| Compound | System | Method | Remark | Harmonic wavenumber of the band's lowest mode [cm-1] | Harmonic wavenumber of the band's highest mode [cm-1] |
|---|---|---|---|---|---|
| bare Si(100), with buckled dimers (p(2×2)) | band of the symmetric N-C stretch of CH3 bonded to N (mixed with the rock of CH3 bonded to N; the higher in wavenumber of 2 such; 2 modes per cell) at the reacting site after the step HfCp(NMe2)3 → Hf(C5H5)(NMe2)2* + NMe2*, 1.2 nm² cell | r2SCAN+rVV10 | the product may have lower forms | 967 | 977 |
| alpha-cristobalite SiO$_2$ (101) surface carrying 4.9 × 10¹⁴ single silanols/cm² | band of the antisymmetric C-H stretch of CH3 bonded to O (6 modes per cell) at the reacting site after the step O-H* + Si(nPr)(OMe)3 → O-Si(OMe)3* + C3H8, supercell cross-section 1.6 nm² | r2SCAN+rVV10 | such values missed their lab check in r2SCAN+rVV10; the product may have lower forms | 3078 | 3149 |
| p(2×2)-O on Ru(0001) at a quarter monolayer in hcp hollows | band of the antisymmetric deformation of CH3 bonded to Pt (4 modes per cell) at the reacting site after the step Pt(MeCp)Me3 → Pt(MeCp)Me2* + Me*, supercell cross-section 1.0 nm² | r2SCAN+rVV10 | such values missed their lab check in r2SCAN+rVV10; the product may have lower forms | 1431 | 1457 |